First-principles data

Rb2NaInCl4 (P2/m)
functional: PBEsol
bulk modulus: 20 GPa

intermetallic HfZrV$_{10}$ (C2/m, no. 12)
functional: PBEsol
density of states within about 0.4 eV of the Fermi energy: 1.614 states/eV per atom

SrSnSO$_{6}$ (P312, no. 149)
functional: vdW-DF2
lowest q = 0 optical phonon frequency ν$_{opt}$ (minus sign if imaginary): 117.1 cm⁻¹

In$_{2}$AlAsSb$_{2}$ (P3m1, no. 156), under biaxial strain of +2% in the (0001) plane, other dimensions fixed
functional: PBEsol
remark: without LO-TO splitting
highest phonon wavenumber at q = 0 (without LO–TO splitting): 327 cm⁻¹

CuSc$_{3}$P$_{2}$Te$_{2}$ (P$\bar{4}$m2, no. 115)
functional: PBEsol
mean atomic volume: 24.8 Å³/atom

MgIn2Se4 (Fd-3m)
functional: LDA
computed E$_{g}$^dir: 0.591 eV

scandium hafnium oxide Sc$_{2}$Hf$_{2}$O$_{7}$ (C2/m, no. 12)
functional: evGW@r²SCAN
computed VBM–CBM gap: 6.78 eV

niobium titanium silicide NbTiSi$_{4}$ (C2/m, no. 12)
functional: PET-OMAD-S (machine-learned potential)
mean atomic volume: 14.1 Å³/atom